r²SCAN run on zinc molybdenum nitride ZnMoN2 in No. 186 finished: K0 = 259 GPa
r²SCAN run on thulium uranium oxide Tm6UO12 in No. 148 finished: K0 = 158 GPa